Computed values

RPBE gives Co_Ni at the Σ3 (112)[11̄0] STGB in CsCl-type NiAl (areal solute density 1/0.80 nm⁻²) (remark: not checked against measurements) a Rice-Wang change in the work of separation per solute atom (negative if embrittling) (solute at its most stable site on either fracture surface) of 0.00 eV.

r²SCAN predicts that N segregated at the Σ3 (111)[11̄0] symmetric tilt grain boundary in fcc Cu (areal solute density 1/0.66 nm⁻²) (remark: only its sign was checked against measurements) has a Rice-Wang change in the work of separation per solute atom (negative if embrittling) (solute at its most stable site on either fracture surface) of -0.59 eV and a change in the work of separation per area (solute at its most stable site on either fracture surface) of -0.14 J/m².

PBEsol predicts that Ag at a Σ = 13 (431)[1̄11] symmetric tilt GB in body-centred cubic Mo (areal solute density 1/1.01 nm⁻²) (remark: only its sign in r2SCAN was checked against measurements) has a Rice-Wang change in the work of separation per solute atom (negative if embrittling) (solute left where the cleavage finds it) of -0.97 eV.

PBEsol predicts that H at the Σ9 (221)[1-10] symmetric tilt grain boundary in fcc Ir (one solute atom per 0.89 nm²) (remark: only its sign in r2SCAN was checked against measurements) has a Rice-Wang change in the work of separation per solute atom (negative if embrittling) (solute at its most stable site on either fracture surface) of -0.77 eV.

r²SCAN gives interstitial O at the tetragonal MoSi₂(110)/Ti-terminated TiN(111) interface (0.71 nm² of interface per solute atom, surface cell ratio 4:9, relative rotation 0.1°, residual TiN strain 0.9% / 0.6%) (remark: this method missed its lab check; an idealized interface, with no sites tried inside the TiN; the conductor would break within itself first) a Rice-Wang change in the work of separation per solute atom (negative if embrittling) (solute on the MoSi2 fracture surface) of -0.82 eV and a change in the work of separation per area (solute on the MoSi2 fracture surface) of -0.19 J/m².

r²SCAN predicts that S substituting for Sc at the Σ5 (310)[001] symmetric tilt grain boundary in L12 Al3Sc (one solute atom per 1.06 nm²) (remark: not checked against measurements) has a Rice-Wang change in the work of separation per solute atom (negative if embrittling) (solute left where the cleavage finds it) of -1.25 eV, a change in the work of separation per area (solute left where the cleavage finds it) of -0.19 J/m² and a free-surface segregation energy from a substitutional site in bulk Al3Sc (negative if bound) (solute left where the cleavage finds it) of -2.98 eV.

PBEsol gives Al at the (11-24)[1-100] symmetric tilt grain boundary in hcp Ru (one solute atom per 0.65 nm²) (remark: only its sign in r2SCAN was checked against measurements) a Rice-Wang change in the work of separation per solute atom (negative if embrittling) (solute at its most stable site on either fracture surface) of -1.06 eV.

RPBE gives interstitial O at the coincidence interface of Al-terminated θ-CuAl2(001) with Ti(0001) (one solute atom per 1.08 nm², matched at 3:15 surface cells, rotated by 15°, Ti strained by 0.1% and -3.6%) (remark: the same calculation in r2SCAN missed its lab check; an idealized interface, with no sites tried inside the Ti; the partner has distorted; the interface was relaxed in a higher electronic state; the fracture surfaces are metastable; the conductor would break within itself first) a Rice-Wang change in the work of separation per solute atom (negative if embrittling) (solute on the CuAl2 fracture surface) of 0.28 eV.